* 5-atom silver nucleus on the surface of monolayer WSe<sub>2</sub>, adsorbed without reacting with the surface: PBEsol (remark: the same calculation in r2SCAN+rVV10 missed its lab check; the program warned about an electronic state; the flat form isn't level) energy of the heaped or upright form less the flat-lying form 0.03 eV
* a 5-atom Al cluster on bare Ge(100), with buckled dimers (p(2×2)), unreacted with the surface: r2SCAN+rVV10 (remark: this method missed its lab check; a much lower form may have been missed; rests on an intact structure that is metastable against reacting with the surface; the flat form isn't level) energy of the heaped or upright form less the flat-lying form 1.23 eV